{"formula": "In2O3 in the amorphous phase", "case": "In atom (bonded to 4 O; 2.65 Å from the defect) at an O vacancy (charge 0; the missing O was bonded to 3 In; nearest metals In at 1.7 Å, In at 2.0 Å, In at 2.6 Å, In at 3.8 Å and In at 3.8 Å)", "xc": "LAK on r2SCAN geometries", "remark": "such values missed their lab check, which had only other elements; a learned potential made the glass; it may ionize in a larger cell", "quadrupole coupling C_Q of ¹¹⁵In [MHz]": 392}
{"formula": "amorphous InGaZnO4 of low density (4.75 g/cm³)", "case": "In atom (neighbours O at 2.03, 2.04, 2.20 and 2.22 Å; nearest metal In at 3.27 Å; 2.3 Å from the defect) at an O vacancy (charge +2; the missing O was bonded to 3 In; nearest metals In at 2.2 Å, In at 2.3 Å, In at 2.6 Å, Ga at 3.3 Å and Zn at 3.7 Å)", "xc": "LAK on r2SCAN geometries", "remark": "such values missed their lab check, which had only other elements; a learned potential made the glass; includes a lasting rearrangement of the glass", "quadrupole coupling C_Q of ¹¹⁵In [MHz]": -428, "field-gradient asymmetry η": 0.56}
{"formula": "a-In–Ga–Zn–O with cation ratio In:Ga:Zn = 2:1:1", "case": "In atom (bonded to 5 O and 1 H; to 6 O without the defect; 2.14 Å from the defect) at an O vacancy holding two H (charge 0; as two H on metals; the missing O was bonded to 3 In and 1 Zn; nearest metals In at 2.0 Å, In at 2.2 Å, In at 2.3 Å, Zn at 3.1 Å and Ga at 3.6 Å)", "xc": "LAK on r2SCAN geometries", "remark": "such values missed their lab check, which had only other elements; a learned potential made the glass; the sign means little, as η is near 1", "quadrupole coupling C_Q of ¹¹⁵In [MHz]": 180}
{"formula": "a-In–Ga–Zn–O with cation ratio In:Ga:Zn = 3:2:1", "case": "In atom (bonded to 6 O at 2.06 to 2.27 Å), defect-free, quenched sample 2", "xc": "r2SCAN with semicore states", "remark": "such values missed their lab check, which had only other elements; a learned potential made the glass; the sign means little, as η is near 1", "quadrupole coupling C_Q of ¹¹⁵In [MHz]": 251}
{"formula": "a-In–Ga–Zn–O with cation ratio In:Ga:Zn = 4:2:3", "case": "In atom (bonded to 6 O at 2.09 to 2.47 Å), defect-free, quenched sample 3", "xc": "r2SCAN with semicore states", "remark": "such values missed their lab check, which had only other elements; a learned potential made the glass", "quadrupole coupling C_Q of ¹¹⁵In [MHz]": -258}
{"formula": "a-In–Ga–Zn–O with cation ratio In:Ga:Zn = 1:2:1", "case": "In atom (bonded to 6 O; 3.25 Å from the defect) at interstitial H (charge -1; as a hydroxyl; nearest metals Ga at 2.4 Å, In at 2.5 Å, Ga at 3.0 Å, In at 3.3 Å and Ga at 3.3 Å)", "xc": "LAK on r2SCAN geometries", "remark": "such values missed their lab check, which had only other elements; a learned potential made the glass; metals trap two of the electrons, and in HSE06 such forms are almost never as stable as charge +1; includes a lasting rearrangement of the glass", "quadrupole coupling C_Q of ¹¹⁵In [MHz]": -80}
{"formula": "amorphous In-Zn-O with In:Zn = 1:3", "case": "In atom (neighbours O at 2.06, 2.14, 2.22 and 2.28 Å; H at 1.77 Å; nearest metal Zn at 3.04 Å; 1.77 Å from the defect) at an O vacancy holding two H (charge 0; as two H on metals; the missing O was bonded to 3 In and 1 Zn; nearest metals In at 2.1 Å, Zn at 2.1 Å, In at 2.2 Å, In at 2.6 Å and Zn at 2.9 Å)", "xc": "HSE06 on r2SCAN geometries", "remark": "such values missed their lab check, which had only other elements; a learned potential made the glass", "quadrupole coupling C_Q of ¹¹⁵In [MHz]": -293, "field-gradient asymmetry η": 0.69}
{"formula": "amorphous In-Ga oxide (In:Ga = 3:1)", "case": "In atom (bonded to 5 O and 1 H; to 5 O without the defect; 2.09 Å from the defect) at an O vacancy holding one H (charge +1; as H on metal; the missing O was bonded to 4 In; nearest metals In at 2.1 Å, In at 2.2 Å, In at 2.3 Å, In at 3.0 Å and Ga at 3.3 Å)", "xc": "HSE06 on r2SCAN geometries", "remark": "such values missed their lab check, which had only other elements; a learned potential made the glass", "quadrupole coupling C_Q of ¹¹⁵In [MHz]": 106}